Relaxed structures from a DFT study of the etch step (*Br)2(*O)2(*OH)Zn → the surface without it + ZnBr2(g) (ZnBr2 leaving; once the site has reacted with 2 HBr) on bare wurtzite ZnO(10-10)

They can include metastable forms and reference structures, such as a clean host or a free molecule. Learned potentials proposed many of the starting structures, and made any amorphous part.

A slab (2 Br, 2 H, 64 O and 64 Zn atoms), relaxed in r2SCAN+rVV10 with the first 64 atoms held:
132
Lattice="12.9027 0 0 0 10.3924 0 0 0 25" pbc="T T F"
O 1.611 1.972 6
O 4.837 1.972 6
O 8.062 1.972 6
O 11.288 1.972 6
O 1.611 7.168 6
O 4.837 7.168 6
O 8.062 7.168 6
O 11.288 7.168 6
Zn 1.607 0.163 6.344
Zn 4.833 0.163 6.344
Zn 8.059 0.163 6.344
Zn 11.284 0.163 6.344
Zn 1.607 5.359 6.344
Zn 4.833 5.359 6.344
Zn 8.059 5.359 6.344
Zn 11.284 5.359 6.344
Zn 3.224 2.578 6.815
Zn 6.45 2.578 6.815
Zn 9.675 2.578 6.815
Zn 12.901 2.578 6.815
Zn 3.224 7.774 6.815
Zn 6.45 7.774 6.815
Zn 9.675 7.774 6.815
Zn 12.901 7.774 6.815
O 3.22 4.541 6.964
O 6.446 4.541 6.964
O 9.671 4.541 6.964
O 12.897 4.541 6.964
O 3.22 9.737 6.964
O 6.446 9.737 6.964
O 9.671 9.737 6.964
O 12.897 9.737 6.964
O 0.003 1.941 8.765
O 3.228 1.941 8.765
O 6.454 1.941 8.765
O 9.68 1.941 8.765
O 0.003 7.137 8.765
O 3.228 7.137 8.765
O 6.454 7.137 8.765
O 9.68 7.137 8.765
Zn -0.001 5.179 8.878
Zn 3.225 5.179 8.878
Zn 6.45 5.179 8.878
Zn 9.676 5.179 8.878
Zn -0.001 10.376 8.878
Zn 3.225 10.376 8.878
Zn 6.45 10.376 8.878
Zn 9.676 10.376 8.878
Zn 1.616 2.556 9.675
Zn 4.841 2.556 9.675
Zn 8.067 2.556 9.675
Zn 11.293 2.556 9.675
Zn 1.616 7.752 9.675
Zn 4.841 7.752 9.675
Zn 8.067 7.752 9.675
Zn 11.293 7.752 9.675
O 1.612 4.53 9.758
O 4.838 4.53 9.758
O 8.064 4.53 9.758
O 11.289 4.53 9.758
O 1.612 9.726 9.758
O 4.838 9.726 9.758
O 8.064 9.726 9.758
O 11.289 9.726 9.758
O 11.301 1.937 11.534
O 8.06 1.94 11.554
O 1.602 1.959 11.574
O 4.85 1.97 11.607
Zn 4.855 5.14 11.636
Zn 8.044 5.139 11.639
Zn 1.615 5.162 11.614
Zn 11.295 5.169 11.604
O 1.612 7.135 11.571
O 4.837 7.121 11.561
O 8.06 7.117 11.56
O 11.304 7.135 11.562
Zn 1.614 10.378 11.631
Zn 4.856 10.386 11.635
Zn 8.065 10.362 11.642
Zn 11.276 10.367 11.636
Zn 0.002 7.804 12.436
Zn 3.236 7.805 12.426
Zn 6.452 7.781 12.446
Zn 9.673 7.769 12.432
Zn 3.205 2.571 12.498
Zn 6.498 2.562 12.545
Zn 9.69 2.57 12.454
Zn 12.874 2.551 12.504
O 0 4.539 12.54
O 3.21 4.545 12.543
O 9.699 4.549 12.512
O 0.001 9.748 12.537
O 9.675 9.715 12.536
O 3.233 9.758 12.535
O 6.446 4.529 12.567
O 6.45 9.741 12.556
O 9.719 1.981 14.278
O 6.441 7.099 14.347
O 9.722 7.069 14.345
O 3.182 2.003 14.427
O 12.833 2.028 14.383
Zn 9.592 5.098 14.392
Zn 3.333 5.189 14.402
Zn 12.875 5.15 14.364
O 3.217 7.145 14.354
O 12.892 7.105 14.377
Zn 3.246 0.018 14.474
Zn 9.641 0.041 14.471
Zn 12.89 0.055 14.458
O 6.539 1.97 14.471
Zn 6.46 5.118 14.53
Zn 6.485 10.391 14.517
Zn 8.085 7.886 14.943
Zn 1.601 8.004 14.919
Zn 11.276 8.013 14.926
Zn 4.873 2.707 15.026
Zn 4.857 7.972 14.952
O 1.605 9.808 15.246
O 4.823 4.539 15.347
O 8.071 4.541 15.316
O 11.295 4.487 15.348
O 1.629 4.575 15.27
O 8.082 9.692 15.273
O 4.843 9.781 15.289
O 11.284 9.807 15.261
Zn 1.565 2.454 15.386
Zn 8.197 2.644 15.379
Zn 11.249 2.38 15.495
H 1.6 4.727 16.225
H 11.249 4.75 16.276
Br 9.642 2.146 17.351
Br 0.642 2.476 17.541

A slab (2 Br, 2 H, 64 O and 64 Zn atoms), relaxed in r2SCAN+rVV10 with the first 64 atoms held:
132
Lattice="12.9027 0 0 0 10.3924 0 0 0 25" pbc="T T F"
O 1.611 1.972 6
O 4.837 1.972 6
O 8.062 1.972 6
O 11.288 1.972 6
O 1.611 7.168 6
O 4.837 7.168 6
O 8.062 7.168 6
O 11.288 7.168 6
Zn 1.607 0.163 6.344
Zn 4.833 0.163 6.344
Zn 8.059 0.163 6.344
Zn 11.284 0.163 6.344
Zn 1.607 5.359 6.344
Zn 4.833 5.359 6.344
Zn 8.059 5.359 6.344
Zn 11.284 5.359 6.344
Zn 3.224 2.578 6.815
Zn 6.45 2.578 6.815
Zn 9.675 2.578 6.815
Zn 12.901 2.578 6.815
Zn 3.224 7.774 6.815
Zn 6.45 7.774 6.815
Zn 9.675 7.774 6.815
Zn 12.901 7.774 6.815
O 3.22 4.541 6.964
O 6.446 4.541 6.964
O 9.671 4.541 6.964
O 12.897 4.541 6.964
O 3.22 9.737 6.964
O 6.446 9.737 6.964
O 9.671 9.737 6.964
O 12.897 9.737 6.964
O 0.003 1.941 8.765
O 3.228 1.941 8.765
O 6.454 1.941 8.765
O 9.68 1.941 8.765
O 0.003 7.137 8.765
O 3.228 7.137 8.765
O 6.454 7.137 8.765
O 9.68 7.137 8.765
Zn -0.001 5.179 8.878
Zn 3.225 5.179 8.878
Zn 6.45 5.179 8.878
Zn 9.676 5.179 8.878
Zn -0.001 10.376 8.878
Zn 3.225 10.376 8.878
Zn 6.45 10.376 8.878
Zn 9.676 10.376 8.878
Zn 1.616 2.556 9.675
Zn 4.841 2.556 9.675
Zn 8.067 2.556 9.675
Zn 11.293 2.556 9.675
Zn 1.616 7.752 9.675
Zn 4.841 7.752 9.675
Zn 8.067 7.752 9.675
Zn 11.293 7.752 9.675
O 1.612 4.53 9.758
O 4.838 4.53 9.758
O 8.064 4.53 9.758
O 11.289 4.53 9.758
O 1.612 9.726 9.758
O 4.838 9.726 9.758
O 8.064 9.726 9.758
O 11.289 9.726 9.758
O 1.616 1.939 11.526
O 4.832 1.937 11.564
O 11.302 1.939 11.565
O 8.068 1.954 11.609
Zn 4.866 5.146 11.631
Zn 11.266 5.148 11.631
Zn 1.612 5.187 11.597
O 4.851 7.128 11.561
O 8.066 7.112 11.552
O 11.282 7.13 11.561
O 1.611 7.158 11.566
Zn 1.616 10.38 11.623
Zn 4.843 10.364 11.635
Zn 11.285 10.366 11.635
Zn 8.065 5.124 11.651
Zn 8.065 10.373 11.652
Zn 3.246 7.776 12.417
Zn 6.47 7.779 12.443
Zn 9.661 7.778 12.442
Zn 12.884 7.784 12.418
Zn 0.026 2.592 12.461
Zn 3.206 2.596 12.46
Zn 6.419 2.551 12.534
Zn 9.714 2.557 12.532
O 6.45 4.517 12.548
O 9.681 4.521 12.549
O 0.019 4.566 12.507
O 3.208 4.57 12.507
O 0.02 9.735 12.569
O 3.209 9.729 12.567
O 6.445 9.74 12.565
O 9.684 9.738 12.566
O 0.084 2.018 14.306
O 3.147 2.016 14.302
O 0.015 7.099 14.347
O 3.21 7.097 14.349
O 6.47 7.087 14.338
O 9.665 7.085 14.338
Zn 3.362 0.119 14.403
Zn 12.764 0.121 14.405
Zn 3.301 5.1 14.387
Zn 12.823 5.1 14.384
O 6.372 1.952 14.459
O 9.764 1.954 14.459
Zn 6.455 5.098 14.505
Zn 9.673 5.095 14.508
Zn 6.437 10.379 14.535
Zn 9.691 10.382 14.534
Zn 1.613 7.905 14.878
Zn 4.864 7.88 14.948
Zn 8.068 2.672 15.01
Zn 8.069 7.932 14.959
Zn 11.267 7.883 14.952
O 1.611 4.513 15.343
O 8.063 4.501 15.312
O 4.829 4.559 15.302
O 11.299 4.562 15.307
O 4.805 9.687 15.289
O 8.065 9.743 15.301
O 11.322 9.689 15.291
O 1.613 9.776 15.318
Zn 4.745 2.663 15.38
Zn 11.389 2.665 15.385
Zn 1.617 2.444 15.53
H 1.609 4.813 16.261
H 1.615 10.009 16.258
Br 3.457 2.006 17.346
Br 12.673 2.005 17.35

A slab (2 H, 64 O and 63 Zn atoms), relaxed in r2SCAN+rVV10 with the first 64 atoms held:
129
Lattice="12.9027 0 0 0 10.3924 0 0 0 25" pbc="T T F"
O 1.611 1.972 6
O 4.837 1.972 6
O 8.062 1.972 6
O 11.288 1.972 6
O 1.611 7.168 6
O 4.837 7.168 6
O 8.062 7.168 6
O 11.288 7.168 6
Zn 1.607 0.163 6.344
Zn 4.833 0.163 6.344
Zn 8.059 0.163 6.344
Zn 11.284 0.163 6.344
Zn 1.607 5.359 6.344
Zn 4.833 5.359 6.344
Zn 8.059 5.359 6.344
Zn 11.284 5.359 6.344
Zn 3.224 2.578 6.815
Zn 6.45 2.578 6.815
Zn 9.675 2.578 6.815
Zn 12.901 2.578 6.815
Zn 3.224 7.774 6.815
Zn 6.45 7.774 6.815
Zn 9.675 7.774 6.815
Zn 12.901 7.774 6.815
O 3.22 4.541 6.964
O 6.446 4.541 6.964
O 9.671 4.541 6.964
O 12.897 4.541 6.964
O 3.22 9.737 6.964
O 6.446 9.737 6.964
O 9.671 9.737 6.964
O 12.897 9.737 6.964
O 0.003 1.941 8.765
O 3.228 1.941 8.765
O 6.454 1.941 8.765
O 9.68 1.941 8.765
O 0.003 7.137 8.765
O 3.228 7.137 8.765
O 6.454 7.137 8.765
O 9.68 7.137 8.765
Zn -0.001 5.179 8.878
Zn 3.225 5.179 8.878
Zn 6.45 5.179 8.878
Zn 9.676 5.179 8.878
Zn -0.001 10.376 8.878
Zn 3.225 10.376 8.878
Zn 6.45 10.376 8.878
Zn 9.676 10.376 8.878
Zn 1.616 2.556 9.675
Zn 4.841 2.556 9.675
Zn 8.067 2.556 9.675
Zn 11.293 2.556 9.675
Zn 1.616 7.752 9.675
Zn 4.841 7.752 9.675
Zn 8.067 7.752 9.675
Zn 11.293 7.752 9.675
O 1.612 4.53 9.758
O 4.838 4.53 9.758
O 8.064 4.53 9.758
O 11.289 4.53 9.758
O 1.612 9.726 9.758
O 4.838 9.726 9.758
O 8.064 9.726 9.758
O 11.289 9.726 9.758
O 1.614 1.945 11.539
O 4.853 7.109 11.543
O 11.279 7.109 11.543
O 8.066 1.932 11.569
O 4.819 1.952 11.561
O 11.312 1.952 11.562
Zn 1.613 5.147 11.623
Zn 4.843 5.131 11.639
Zn 11.288 5.131 11.639
O 1.614 7.121 11.551
O 8.065 7.119 11.557
Zn 1.614 10.383 11.619
Zn 4.84 10.38 11.636
Zn 11.29 10.381 11.636
Zn 8.064 5.139 11.653
Zn 8.065 10.348 11.655
Zn 3.238 7.787 12.388
Zn 6.453 7.772 12.432
Zn 9.678 7.77 12.432
Zn 12.892 7.789 12.389
Zn 0.051 2.545 12.543
Zn 3.178 2.546 12.541
Zn 6.437 2.562 12.459
Zn 9.694 2.565 12.457
O 0.016 9.735 12.545
O 3.212 9.733 12.544
O 0.016 4.535 12.561
O 3.211 4.536 12.56
O 6.448 4.529 12.572
O 9.682 4.531 12.571
O 6.439 9.733 12.569
O 9.691 9.732 12.569
O 3.314 7.143 14.268
O 6.46 7.115 14.345
O 9.67 7.115 14.345
O 12.815 7.144 14.269
Zn 3.275 0.039 14.419
Zn 12.857 0.04 14.422
O 0.002 1.923 14.36
O 3.227 1.923 14.358
O 6.454 1.95 14.378
O 9.677 1.95 14.376
Zn 3.326 5.147 14.419
Zn 12.802 5.148 14.42
Zn 6.444 5.147 14.525
Zn 9.685 5.147 14.523
Zn 6.44 10.387 14.529
Zn 9.69 10.387 14.525
Zn 4.879 7.983 14.946
Zn 11.25 7.984 14.947
Zn 4.779 2.715 14.991
Zn 11.352 2.714 14.991
Zn 8.066 2.764 14.985
Zn 1.614 7.525 15.01
Zn 8.065 7.948 14.954
O 8.065 4.574 15.349
O 1.615 9.508 15.316
O 8.066 9.753 15.315
O 4.834 4.537 15.373
O 11.295 4.537 15.373
O 4.809 9.77 15.361
O 11.321 9.771 15.361
O 1.613 5.367 15.454
H 1.617 9.794 16.237
H 1.614 4.883 16.286

A molecule (2 Br and 1 Zn atoms), relaxed in r2SCAN+rVV10:
3
pbc="F F F"
Zn 0.001 0 0
Br -0.246 2.176 0.005
Br 0.246 -2.176 -0.005
